DFT results

hydroxylated α-Al2O3(0001), with 15.3 bridging OH per nm², C atom (in a molecule with no bond to the surface; bonded to 3 H and C) of intact adsorbed EtCOOH, coverage 0.73 per nm² by PBEsol ΔSCF on r2SCAN+rVV10 geometries (remark: not checked against measurements) -> C 1s core-level shift relative to C bonded to 3 H and C in gas-phase EtCOOH -0.89 eV
hafnium zirconium oxide (HfZrO₄) (Pc), yttrium-gallium pair (Y_{Zr}–Ga_{Hf}), polar orthorhombic phase, Hf and Zr in alternate (001) planes, charge -1, spin 1/2, about C1 symmetry, nucleus: Hf with 7 O at 2.03 to 2.29 Å, 2.29 Å from the atom with the most spin by r2SCAN on HSE06 geometries (remark: this charge is never the stable one) -> local spin population from Voronoi analysis -0.012 electrons
decomposition of SiH₃CH₃* to SiH₂CH₃* + H* over silicon-terminated Mo₃Si(110) with preadsorbed iodine (5.9 atoms/nm²), 1.35 nm² cell by rev-vdW-DF2 (remark: not checked against measurements) -> ΔE_r (each adsorbed species calculated separately) 0.21 eV
amorphous In-Ga-Zn-O (In:Ga:Zn = 2:3:1), O atom (bonded to 1 In and 2 Ga; 3.14 Å from the defect) at interstitial H (charge -1; as H on metal; nearest metals In at 1.9 Å, In at 2.0 Å, Ga at 3.0 Å, Ga at 3.2 Å and In at 3.4 Å) by HSE06 on r2SCAN geometries (remark: such values missed their lab check; a learned potential made the glass; the structure isn't a minimum in HSE06; usually not the lowest form at this charge) -> ¹⁷O quadrupole coupling constant (C_Q) 5.70 MHz
the reaction SiH3CH3* → CH3* + SiH3* on Si-terminated NbSi2(10-12) precovered with 13.7 Si per nm², 1.53 nm² cell by RPBE//rev-vdW-DF2 (remark: the layer has a lower arrangement that the search missed; the reactant is unbound in this method, so this means little) -> reaction barrier measured from the adsorbed reactant 1.86 eV
bond scission in Ta(CH₃)₃Cl₂* yielding Ta(CH₂)(CH₃)₂Cl₂* + H* on Al-terminated Al₃Ta(110) after adsorption of an additional 17.2 Al atoms nm⁻², 1.4 nm² cell by harmonic transition-state theory on optB88-vdW//rev-vdW-DF2 (remark: the same calculation in rev-vdW-DF2 missed its lab check on clean surfaces' barriers; the barrier may be too high, as the path starts above the reactants' lowest state; a lower path, on which other bonds change too, may exist; may be too fast, as any rise to the separated fragments isn't counted) -> log10 of the forward rate constant in s⁻¹ at 200 °C -2.1, log10 of the forward rate constant in s⁻¹ at 300 °C 0.4, log10 of the forward rate constant in s⁻¹ at 400 °C 2.1, common logarithm of the reaction probability per molecule striking the surface from the gas at 300 °C -11.8
gas-phase oxidative addition of SiH₂Cl₂ to Rh(Me-amd)(CO)₂ to give RhH(Me-amd)(SiHCl₂)(CO)₂, Me-amd: N,N'-dimethylacetamidinate by ωB97X-D3(BJ) -> ΔS_r(T = 298 K, P = 1 bar) -173.9 J/(mol K), ZPE correction to ΔH_rxn 2.9 kJ mol⁻¹
reaction Al(Me-amd)Cl* → AlCl* + Me-amd* on Al/Cu-terminated θ-CuAl2(101), Me-amd: N,N'-dimethylacetamidinate by optB88-vdW//rev-vdW-DF2 (remark: the same calculation in rev-vdW-DF2 missed its lab check; the surface itself rearranges; DFT didn't follow the whole path) -> reaction barrier measured from the adsorbed reactant 0.49 eV
non-crystalline Ga-Zn oxide of metal composition Ga:Zn = 1:2, O atom (bonded to 1 Ga and 3 Zn; 3.11 Å from the defect) at an O vacancy holding one H (charge +1; as H on metal; the missing O was bonded to 1 Ga and 3 Zn; nearest metals Zn at 1.7 Å, Zn at 2.3 Å, Zn at 2.5 Å, Zn at 2.6 Å and Ga at 3.3 Å) by HSE06 on r2SCAN geometries (remark: such values missed their lab check; a learned potential made the glass; includes a lasting rearrangement of the glass) -> ¹⁷O quadrupole coupling constant (C_Q) 3.36 MHz
an O vacancy near the interface of SiO2 on the polar faces of 4H-SiC, 5.6 Å into the amorphous SiO2 from interface 2, the C face, (000-1), of 4H-SiC against SiO2, total charge 0, reaction: Si-Si + a free H atom → Si• + H-Si, or a bridge of H by RPBE + transition-state theory with a kT/h prefactor (remark: one path at one site in one model; not checked against measurements) -> lg(k_f/s⁻¹), ZPE-corrected, at 125 °C 9.6, lg(k_f/s⁻¹), ZPE-corrected, at 400 °C 11.2, zero-point-corrected log10 of the reverse reaction rate in s⁻¹ at 125 °C 2.0, zero-point-corrected log10 of the reverse reaction rate in s⁻¹ at 400 °C 6.7
amorphous In-Ga-Zn-O (In:Ga:Zn = 3:1:1), Zn atom (bonded to 4 O; 3.99 Å from the defect) at interstitial H (charge -1; as H on metal; nearest metals Zn at 1.6 Å, Ga at 1.8 Å, In at 3.1 Å, In at 3.3 Å and In at 3.3 Å) by r²SCAN (remark: not checked against measurements; a learned potential made the glass; usually not the lowest form at this charge; without the cell's charged background, about 0.2 eV higher per unit of positive charge; with the core hole its sign may differ) -> initial-state Zn 1s core-level binding energy shift relative to the Zn average in the defect-free film 0.44 eV, initial-state ΔBE(Zn 1s) vs. the same atom without the defect -0.09 eV
bare anatase TiO2(101), I atom (bonded to Si, and to Ti of the surface; one of 2 alike) of intact adsorbed SiH2I2, coverage 0.86 per nm² by PBEsol ΔSCF on r2SCAN+rVV10 geometries (remark: not checked against measurements; at best metastable, as a reacted form is lower) -> I 3d5/2 BE shift (reference: I attached to Si in SiH₂I₂ vapor) -0.49 eV
Si-site Cu at the commensurate tetragonal MoSi₂(110)/TiN(111) heterointerface, N-terminated on the TiN side, one solute atom per 0.71 nm², matched at 4:9 surface cells, rotated by 0.1°, TiN strained by 0.9% and 0.6% by RPBE (remark: not checked against measurements; an idealized interface, with no sites tried inside the TiN; the solute relaxes over 1 Å off that site) -> lowest segregation energy, referenced to a substitutional site in bulk MoSi₂ (negative values favour segregation) -0.29 eV
4H-SiC, hydrogen-magnesium pair (Hᵢ–Mg_{Si}), on the quasi-cubic site of Si, net spin 1 μB at charge 0 and 0 μB at charge -1 by r²SCAN -> configuration coordinate displacement ΔQ for the 0/-1 transition 0.58 amu^½ Å, maximum ionic displacement between the 0 and -1 charge states 0.05 angstrom
a shorted capacitor of polar (Pca21) HfO2 (001) between CoAl(110) electrodes, 8 cation planes thick, CsCl-type CoAl strained to fit the film, abrupt single-domain model, polarization counted from cubic fluorite by spin-polarized r2SCAN+rVV10 on geometries relaxed without spin (remark: the same calculation in HSE06 missed its lab check; the electrode is strained by up to 7.3%) -> hole Schottky barrier height with polarization pointing toward the interface 2.06 eV
non-crystalline In-Ga oxide of metal composition In:Ga = 3:1, In atom (bonded to 6 O; 3.91 Å from the defect) at interstitial H (charge -1; as H on metal; nearest metals In at 1.8 Å, In at 2.3 Å, Ga at 2.4 Å, Ga at 2.6 Å and Ga at 2.9 Å) by HSE06 on r2SCAN geometries (remark: such values missed their lab check, which had only other elements; a learned potential made the glass; it may ionize in a larger cell; usually not the lowest form at this charge; the sign means little, as η is near 1) -> ¹¹⁵In C_Q 180 MHz